First-principles data

Calculations on CdMgSSe (Pmm2, orthorhombic) with HSE06 (remark: doubtful: it includes the strain energy of another functional's geometry) yield an enthalpy of mixing ΔH_mix from the Pmmn end members MgCdS2 and MgCdSe2 of 19.09 meV atom⁻¹.